First-principles data

Q: What does r2SCAN give for AuIrZr2 [No. 38]?
A: The stiffness coefficient c44 is 25.1 GPa, the stiffness coefficient c55 is 84.6 GPa and the stiffness coefficient c66 is 94.2 GPa.

Task: estimate the r²SCAN shifted to the HSE06 gap result for Be2MgSe3 [No. 9].
Answer: threshold energy for direct absorption of 1 per micrometer 4.47 eV, computed offset of the absorption onset above the band gap 0.92 eV, threshold energy for direct absorption of 10 per micrometer 5.02 eV, direct-transition absorption coefficient α(589 nm) 0.00 per μm and theoretical maximum power conversion efficiency of a 0.5 μm thick solar cell from direct absorption 0.0 %

Task: estimate the r2SCAN result for YPtAl3 [P21/m].
Answer: σ_abs/V for a small spherical nanoparticle in water at λ = 400–700 nm 16 μm²/μm³ and σ_abs/V for a small spherical nanoparticle in water at λ = 700–1350 nm 5.7 μm²/μm³

Q: What does r2SCAN give for Sc4P3S [No. 221]?
A: The stiffness coefficient c11 is 239 GPa, the stiffness coefficient c12 is 38.2 GPa and the stiffness coefficient c44 is 61.6 GPa.

Task: estimate the r²SCAN+rVV10 result for CuBa8N2 [No. 12].
Answer: magnetization 0.013 T and degree of spin polarisation at the Fermi energy 22 %

Q: What does r2SCAN give for CoZr3Hf3As2 [No. 189]?
A: The intraband plasma frequency is 3.38 eV, the root-mean-square Fermi velocity is 3.57 ×10⁵ m/s, the λ × ρ_0 is 15.8 ×10⁻¹⁶ Ω m², the lowest plasma frequency ω_p is 1.99 eV, the ω_p,max is 5.13 eV and the ρ_0λ along the best axis is 7.06 ×10⁻¹⁶ Ω m².

Task: estimate the r²SCAN+rVV10 shifted to the HSE06 gap result for C14H10O6U [No. 12].
Answer: threshold energy for direct absorption of 1 per micrometer 3.48 eV, computed offset of the absorption onset above the band gap 0.37 eV, threshold energy for direct absorption of 10 per micrometer 3.82 eV, direct-transition absorption coefficient α(589 nm) 0.00 per μm and theoretical maximum power conversion efficiency of a 0.5 μm thick solar cell from direct absorption 1.9 %

Task: estimate the r2SCAN result for Ti2GeO6 [No. 72].
Answer: computed band-gap energy 4.43 eV

Q: What does r²SCAN+U give for NbZrCrO6 [No. 102]?
A: The average Bader volume of Cr is 7.9 Å3, the average Bader volume of Zr is 10.0 Å3, the average Bader volume of Nb is 8.9 Å3 and the average Bader volume of O is 12.8 Å3.

Q: What does r²SCAN + SOC give for Zn2MgK2Se4 [No. 12]?
A: The r²SCAN bandgap including SOC is 2.53 eV.

Q: What does r2SCAN give for Al2GaZr2 [No. 43]?
A: The bulk modulus B is 116 GPa.

Task: estimate the r2SCAN result for Ir9NiCr2 [No. 123].
Answer: resistivity–mean free path product along the worst axis 10.4 ×10⁻¹⁶ Ω m² and degree of transport spin polarisation 29 %

Q: What does r2SCAN give for InPd5Mg2Si2 [No. 127]?
A: The ε_1 at 633 nm is -3.1 and the ε_2 at 633 nm is 12.

Q: What does r²SCAN+rVV10 give for C7H6N6O6 [No. 2]?
A: The Pugh's ductility index (B/G) is 2.59, the longitudinal elastic wave velocity (v_l) is 4.06 km s⁻¹, the shear wave velocity is 2.05 km s⁻¹, the mean sound velocity v_m is 2.30 km s⁻¹, the Θ_D is 323 K and the lower limit of lattice thermal conductivity is 1.0 W/(m·K).

Task: estimate the r2SCAN result for Mg2Co3Ga [P63/mmc].
Answer: electronic density of states at the Fermi level N(E_F) 0.32 per eV per atom

Q: What does r²SCAN+rVV10 give for AmCdCsTe3 [No. 63]?
A: The DOS-weighted average of E − E_F over occupied Am 5f states is -0.70 eV, the Te 5s orbital occupancy per atom is 1.7, the DOS-weighted average of E − E_F over occupied Te 5s states is -10.54 eV, the Te 5p orbital occupancy per atom is 4.7 and the DOS-weighted average of E − E_F over occupied Te 5p states is -1.87 eV.